DFT results

Q: What does PET-OMAD-S (machine-learned potential) give for Ca₂Mg₃Si (R3̄m) (remark: without LO-TO splitting)?
A: The top optical phonon is 324 cm-1.

Q: What does LDA give for MgLu2O4 (I4/mmm) (at 3 GPa) (remark: without LO-TO splitting)?
A: The top optical phonon is 987 cm-1.